First-principles data

Crystal	Space group	Case	Functional	Remark	Result
Ta₂Ti₃Ru₇	P3m1, #156	-	PET-OMat-S (machine-learned potential)	doubtful: the cell and its end members may not have kept one structure	mixing energy relative to Ti₅Ru₇ and Ta₅Ru₇ in the P3̄m1 structure -5.679 meV atom⁻¹
Ti₄N₅	I4/m, #87	-	r²SCAN	-	formation energy from the elements -1.73 eV atom⁻¹
Mg₂NiPdO₆	R3, #146	-	LDA+U	doubtful: it includes the strain energy of another functional's geometry	mixing energy relative to MgNiO₃ and MgPdO₃ in the R3̄ structure 4.793 meV atom⁻¹
Sc₃Sb₂Te	C2/c, #15	-	PBEsol	-	formation energy from the elements -1.08 eV atom⁻¹
Mn₃Al₄	I4/mmm, #139	Zn-on-Mn substitution (8-fold site), 1 of 15 replaced	r²SCAN	doubtful: the cells may be in different spin or electronic states, so their differences needn't come from the stated change	density of states within about 0.4 eV of the Fermi energy 0.510 states/eV per atom; spin polarisation near the Fermi level -40.49 %; total spin moment per cell 42.67 μB
Ca₂Sc₂AlZn₇	P2₁, #4	middle pair	SevenNet-0 (machine-learned potential)	-	defect–defect interaction energy (negative if attractive) 0.005 eV
YCuAl₂	C2/m, #12	neutral Al vacancy defect, 36-atom simulation cell, with respect to the elemental phases	LDA	doubtful: it includes the strain energy of another functional's geometry	energy of formation 2.29 eV
Ir₄Ni	R3̄m, #166	(101̄1) face, film 4.6 angstroms in thickness	vdW-DF	-	WF 5.19 eV